Q: What does RPBE on r2SCAN geometries give for Mn diffusing by the vacancy mechanism in Al1 Sc1 (space group Pm3̄m) (on Sc's site, paired with a vacancy of Sc) (remark: not checked against measurements; the whole cell distorts, so it may depend on the cell's size; an upper bound; activation energies built on it missed their lab check)?
A: The migration barrier (in all three dimensions) is 1.47 eV and the top of the highest hop in which the guest moves (above the lowest guest-vacancy pair) is 1.31 eV.

Task: estimate the r2SCAN result for a suspended (110)-oriented film, 1.74 nm in thickness, of tantalum(IV) carbide (TaC) (space group Fm3̄m) (11 atomic layers, 300 K, current along [1-10]) (remark: not checked against measurements).
Answer: ballistic conductance per width 15.2 G₀/nm, ballistic conductance per cross-sectional area 0.679 ×10¹⁵ S/m², ratio to the bulk's ballistic conductance per area 0.633 and ratio to the bulk's conductivity (at the same constant relaxation time) 0.372

Task: estimate the r2SCAN+rVV10 result for a Pd cluster of 4 atoms on the Si(111) surface, each top Si site bearing a single CH₃ (lowest form found, unreacted with the surface) (remark: this method missed its lab check; may include a change of the surface itself; an atom lies within the surface; the lowest form lies wholly beneath the top layer; includes a change of depth between the clusters; rests on an intact structure that is metastable against reacting with the surface; the flat form isn't level).
Answer: energy to detach one atom as an isolated adatom 5.95 eV

Q: What does RPBE on r2SCAN geometries give for interstitial Nb in amorphous Pd₈₀Si₂₀ (relaxed from the largest voids, mean over sites) (remark: the same calculation in r2SCAN missed its lab check; a learned potential made the glass; other atoms move most in some hops; single hops understate the barrier to diffusion)?
A: The barrier of the easiest single hop is 0.86 eV.

Task: estimate the transition-state theory on r2SCAN+rVV10 result for the reaction SnH2* → SnH* + H* (decomposition of an adsorbed fragment; the group's H moves to a surface Ge atom that is bonded to its site) bridging neighbouring atoms of two dimers in one row (Si and Si) on otherwise clean Si₀.₅Ge₀.₅(001)-2×1 with its in-plane lattice constant fixed to that of Si (strain −2.0%) (2.36 nm² cell) (remark: this method missed its lab check on barriers; a state with two lone dangling bonds may have a lower, spin-polarized form; one random arrangement of the alloy).
Answer: log10 of the rate constant of crossing the barrier in s⁻¹ (400 °C) 8.8, log10 of the rate constant of crossing the barrier in s⁻¹ (600 °C) 9.7, log10 of the rate constant of crossing the barrier in s⁻¹ (800 °C) 10.3 and log10 of the rate constant of crossing the barrier in s⁻¹ (1000 °C) 10.7

Task: estimate the RPBE ΔSCF on r2SCAN+rVV10 geometries result for a Si atom (bonded to 3 H and N, and to N of the surface) of intact adsorbed trisilylamine on clean cubic TaN(100) in a distorted geometry (coverage 0.65 per nm²) (remark: its lab check passed, but had no case like this; the thin slab distorts; the surface is metastable, as it has a lower form; the slab is probably too thin, so it may be 0.4 eV off; at best metastable, as a reacted form is lower; a bond of the surface opens).
Answer: core-level Si 2p3/2 binding energy (from the Fermi level, calibrated to one measured line) 101.84 eV

Q: What does PBEsol on HSE06 geometries give for the Li–vacancy complex (Li_Zn–V_Zn) in wurtzite zinc monoxide (charge -1, spin 1, about C1 symmetry, nucleus: Zn with 4 O at 1.90 to 2.02 Å, 3.92 Å from the atom with the most spin) (remark: the isotropic part lacks core polarization)?
A: The isotropic ⁶⁷Zn hyperfine coupling a is -6.80 MHz and the axial ⁶⁷Zn hyperfine coupling b (A∥ = a + 2b) is -1.08 MHz.

Q: What does DD-RSH-CAM give for Zn-site Pt in ordered Mg₀.₁₂₅Zn₀.₈₇₅Se (space group F4̄3m) (an ordered alloy, on the 4b site with 4 Se neighbours at a mean 2.47 Å)?
A: The distance from the Pt atom to its nearest neighbour, Se (charge +1) is 2.47 Å, the displacement of the Pt atom from the lattice site (charge +1) is 0.03 Å, the distance from the Pt atom to its nearest neighbour, Se (charge 0) is 2.50 Å, the displacement of the Pt atom from the lattice site (charge 0) is 0.18 Å, the distance from the Pt atom to its nearest neighbour, Se (charge -1) is 2.49 Å and the displacement of the Pt atom from the lattice site (charge -1) is 0.13 Å.

Task: estimate the HSE06 result for an N vacancy near the interface of SiO2 on GaN(1-100) (0.5 Å into the GaN from interface 1, at a site bonded to 3 Ga + 1 Si, Fermi level at the VBM of GaN, against N2 molecules) (remark: one site in one model; includes a wider rearrangement of the stack; the carrier is trapped on other atoms nearby; not checked against measurements).
Answer: formation energy (charge 0) 3.85 eV

Q: What does PBE0-D3(BJ)//ωB97X-D3(BJ) give for the gas-phase dissociative ionization e⁻ + W(vtms)(CO)4 → W(vtms)(CO)3 + CO⁺ + 2 e⁻ (vtms: vinyltrimethylsilane) (remark: not checked against measurements)?
A: The thermochemical threshold energy at 0 K is 15.60 eV.

Q: What does optB88-vdW//rev-vdW-DF2 give for Ru(cyclo[CH2CHCHCHCHCH]) adsorbed on Ru/Si-terminated CsCl-type RuSi(110) precovered with 14.4 Si per nm² (0.97 nm² cell) (remark: the same calculation in rev-vdW-DF2 missed its lab check on clean surfaces)?
A: The formation energy (against Ru(s), CH4(g) and H2(g)) is 5.10 eV and the change in adsorption energy from the clean surface (positive if weaker) is -1.02 eV.

Task: estimate the BEEF-vdW on rescaled rev-vdW-DF2 geometries result for Rh in place of one Si atom 4.2 Å below the Si-terminated MnP-type RhSi(011) surface (axes b < a < c) (remark: the same calculation in rev-vdW-DF2 missed its lab check on pure metals).
Answer: substitution energy (Rh taken from solid Rh, Si returned to solid Si) 3.16 eV

Task: estimate the r2SCAN+rVV10 + transition-state theory with a kT/h prefactor result for an O dangling bond (backed by three Hf) near the interface of amorphous HfO₂ on monolayer MoS₂ (1.4 Å into the amorphous HfO2 from interface 2, total charge 0, reaction: O-H → bare O + H on a nearby anion) (remark: one path at one site in one model; not checked against measurements).
Answer: log10 of the zero-point-corrected forward rate per second (at 125 °C) 9.8, log10 of the zero-point-corrected forward rate per second (at 400 °C) 11.3, log10 of the zero-point-corrected reverse rate per second (at 125 °C) 9.6 and log10 of the zero-point-corrected reverse rate per second (at 400 °C) 11.2

Task: estimate the rev-vdW-DF2 result for CH₂OH on the Ru(0001) surface at a p-cymene precoverage of 0.6 molecules nm⁻² (1.59 nm² cell, cymene: p-cymene) (remark: this method missed its lab check on clean surfaces; the clean surface's cell may differ in width).
Answer: change in adsorption energy from the clean surface (positive if weaker) 0.04 eV

Q: What does ωB97M-V/C-PCM//B3LYP-D4 give for Si-Si bond oxidation by H₂O₂ in water (silicon cluster model Si(SiH₃)(OH)₂-SiH₃) (4 further explicit waters, etchant at 1 mol/L, an alternative to the lowest path found, multistep oxidation) (remark: this method missed its lab check)?
A: The Gibbs energy barrier at 25 °C (largest rise from the reactants or any minimum reached first) is 106.7 kJ/mol.

Task: estimate the HSE06 on r2SCAN geometries result for an H atom (of a hydroxyl; nearest O at 0.985 and 1.81 Å; its O has In at 2.14 Å (which has 6 O), In at 2.21 Å (5 O)) at interstitial H (charge -1; as a hydroxyl; nearest metals In at 2.6 Å, In at 2.7 Å, In at 2.7 Å, In at 3.0 Å and In at 3.1 Å) in amorphous In-Ga-Zn-O (In:Ga:Zn = 4:1:1) (remark: such values missed their lab check, which had only other elements; a learned potential made the glass; it may ionize in a larger cell; metals trap two of the electrons, and in HSE06 such forms are almost never as stable as charge +1).
Answer: quadrupole coupling C_Q of ²H 0.238 MHz and field-gradient asymmetry η 0.02